rhombohedral RhOsS3 (R32)
functional: r2SCAN meta-GGA
volume: 16.3 Å³/atom

HoHO (F-43m)
functional: r2SCAN meta-GGA
remark: 4f moments left out
total magnetic moment per atom: 0.00 μ_B/atom